Computed values

We ran r2SCAN on orthorhombic Zn2RhSr in Cmcm and found that its CIE L* is 82, its colour parameter a* is -1, its CIELAB b* (+ yellow, − blue) is 4 and its colour coordinate C* (CIELAB) is 4.